DFT results

[DFT-PBEsol] HfTiO4 (Pmc2_1), (100) in-plane biaxial strain of +1.5%: harmonic mean of the directional hole effective masses = 3.191 m_e, E_strained − E_unstrained = 3.968 meV atom⁻¹, mean in-plane normal stress in the tension-positive convention = 2.485 GPa
[DFT-PBEsol] spinel Na2WO4, (001) in-plane biaxial strain of +0.8%: harmonic mean of the directional hole effective masses = 4.190 m_e, E_strained − E_unstrained = 0.616 meV atom⁻¹, mean in-plane normal stress in the tension-positive convention = 0.900 GPa
[PBE+D3(BJ)] MgZnO2 (Cm), (001) in-plane biaxial strain of -1.5%: harmonic mean of the directional hole effective masses = 0.861 m_e
[DFT-PBEsol] zinc-blende AlP (F-43m): harmonic mean of the directional hole effective masses = 0.344 m_e
[DFT-PBE] ZrTiSn2S8, sheet, in-plane strain: +1%, biaxial (remark: doubtful: the gap is so narrow that the bands may be inverted): harmonic mean of the directional hole effective masses = 0.325 m_e
[DFT-PBE] LaFeAl2O6 (R32) (remark: not the ground state): harmonic mean of the directional hole effective masses = 1.276 m_e, largest single-site spin moment (m_max) = 3.925 μB
[GLLB-SC] Cd2SSe (Cm), strained +3% in shear between [100] and [010]: harmonic mean of the directional hole effective masses = 0.375 m_e
[DFT-PBEsol] dolomite CaMgC2O6 (R-3) (remark: doubtful): harmonic mean of the directional hole effective masses = 3.887 m_e
[SCAN] InGa2AlO6 (R3), +1% [1-100] uniaxial strain (remark: doubtful): harmonic mean of the directional hole effective masses = 2.553 m_e
[rVV10] Al2B2N3As (Pmm2), 2 GPa (remark: doubtful): harmonic mean of the directional hole effective masses = 1.260 m_e
[DFT-PBEsol] MgZnSi2N4 (P2_1), (001) in-plane biaxial strain of +1.5%: harmonic mean of the directional hole effective masses = 1.354 m_e, E_strained − E_unstrained = 4.993 meV atom⁻¹, mean in-plane normal stress in the tension-positive convention = 5.209 GPa
[DFT (LDA)] BN (Fmm2): harmonic mean of the directional hole effective masses = 0.896 m_e
[DFT-r2SCAN] AuSi2N3 (Cmc2_1), (100) in-plane biaxial strain of +2.4% (remark: doubtful): harmonic mean of the directional hole effective masses = 1.018 m_e
[DFT-PBE] PbZnSe2 (P3m1), 4 GPa: harmonic mean of the directional hole effective masses = 0.412 m_e
[DFT-PBE] beta-CsPbI3, (001) in-plane biaxial strain of +1%: harmonic mean of the directional hole effective masses = 0.232 m_e, E_strained − E_unstrained = 0.799 meV atom⁻¹, mean in-plane normal stress in the tension-positive convention = 0.259 GPa
[DFT (LDA)] Sn3ZnO4 (C2/m): harmonic mean of the directional hole effective masses = 0.267 m_e
[rev-vdW-DF2] Mo4S2SeTe5 (Pm): harmonic mean of the directional hole effective masses = 1.406 m_e
[DFT-PBE] alpha-cristobalite-like CO2 (P4_12_12), +0.5% [001] uniaxial strain: harmonic mean of the directional hole effective masses = 1.465 m_e
[DFT-PBE] Na4PbO4 (P-1) (remark: doubtful): harmonic mean of the directional hole effective masses = 1.607 m_e
[DFT-PBE] B2Nb2SO7 (Cm), (010) in-plane biaxial strain of -2%: harmonic mean of the directional hole effective masses = 1.285 m_e, E_strained − E_unstrained = 11.47 meV atom⁻¹, mean in-plane normal stress in the tension-positive convention = -9.091 GPa
[DFT-PBE] SnGeSiN4 (Pm), (001) in-plane biaxial strain of -2% (remark: doubtful): harmonic mean of the directional hole effective masses = 1.620 m_e, E_strained − E_unstrained = 9.862 meV atom⁻¹
[DFT-PBEsol] ScLuO3 (P2_1/m) (remark: doubtful): harmonic mean of the directional hole effective masses = 0.848 m_e
[DFT-PBEsol] InGa5N6 (R3): harmonic mean of the directional hole effective masses = 0.368 m_e
[SCAN] InAl4P5 (R3m), -2% [0001] uniaxial strain: harmonic mean of the directional hole effective masses = 0.394 m_e, E_strained − E_unstrained = 4.179 meV atom⁻¹, axial stress under uniaxial loading (tensile positive) = -3.020 GPa